DFT results

Crystal  Space group  Theory  Remark  Formation energy [eV/atom]  experimental value
Ca1 In1 Mg1 Zn2  #119  rVV10  -  -0.25  -
Al4 Ga1 Sb5  #44  r²SCAN+D4  -  -0.23  -
C2 Fe1 N2 S2  #2  rVV10  -  0.08  -
B3 Ga2 P5  #44  PET-OMAD-S (machine-learned potential)  -  -0.28  -
Y6WO12  R-3  r²SCAN  -  -3.64  formation enthalpy = -6694 kJ/mol
I1 In2 La1 O4  #123  AM05  -  -1.80  -
Mo1 Sb1 Si1  #107  TM  -  -0.13  -
Al3 Cu2 Ni1 Y2 Zr1  #38  SevenNet-l3i5 (machine-learned potential)  -  -0.52  -
In2 O3  #194  RPA@r²SCAN  -  -1.77  In2 O3 (Ia-3): formation enthalpy = -930.9 kJ/mol (298 K)
C2 Nb1 V2  #166  MACE-MPA-0 (machine-learned potential)  -  -0.51  -
Ag3 Pt2 Y1  #44  MACE-MPA-0 (machine-learned potential)  -  -0.46  -
Hf1 In2 Zn2 Zr3  #107  r²SCAN  -  -0.32  -
As1 Co4 S4 Sb3  #1  PBEsol  -  -0.47  -
Co2 Sc1 Sn1  #225  PBEsol  -  -0.44  -
berndtite (SnS2)  #164  HSE06+D3(BJ)  doubtful: it includes the strain energy of another functional's geometry  -0.62  formation enthalpy = -153.6 kJ/mol (hexagonal, 298.15 K)
Au3TaSe4  P-43m  r²SCAN  -  -0.36  -
Mo1 Re2 S5 Se1  #8  PET-OMAD-S+D3(BJ) (machine-learned potential)  -  -0.66  -
Fe1 Mo1 V2  #225  SevenNet-0 (machine-learned potential)  -  -0.07  -
Ge2 Os3 Sc3 Si1  #189  LDA  doubtful: it includes the strain energy of another functional's geometry  -0.80  -
Cd1 Mg1 Se3 Zn1  #156  SCAN  -  -0.95  -
Mo7 Ti1  #123  PET-OMat-S (machine-learned potential)  -  -0.09  -
wurtzite MgSe  -  HSE06  doubtful: it includes the strain energy of another functional's geometry  -1.42  MgSe (NaCl type (B1), Fm-3m): formation enthalpy = -272 kJ/mol (298 K)
Na1 Sc1 Se2  #164  r²SCAN  -  -1.83  -
Mo2 Ni1 Rh1  #25  RPA@r²SCAN  doubtful: it includes the strain energy of another functional's geometry  -0.08  -